{"compound": "Mg/Mo co-substituted HfO₂ (monoclinic, P21/c) with cation fractions of 3.12% and 3.12%, respectively", "system": "unstressed, disorder represented by a single Hf₃₀MgMoO₆₄ quasirandom cell", "method": "r2SCAN+rVV10", "effective coordination number of Mg": 6.0, "mean bond length of Mg [Å]": 2.130, "effective coordination number of Hf": 6.7, "mean bond length of Hf [Å]": 2.122, "effective coordination number of Mo": 6.0, "mean bond length of Mo [Å]": 1.960}
{"compound": "Mg,Nb co-doped antipolar orthorhombic Pbca Hf₀.₅Zr₀.₅O₂ with 6.25% Mg and 12.5% Nb on the cation sites", "system": "unstressed, disorder represented by a single Hf₁₃Zr₁₃Nb₄Mg₂O₆₄ quasirandom cell", "method": "r2SCAN+rVV10", "effective coordination number of Mg": 6.5, "mean bond length of Mg [Å]": 2.166, "effective coordination number of O": 3.4, "mean bond length of O [Å]": 2.121}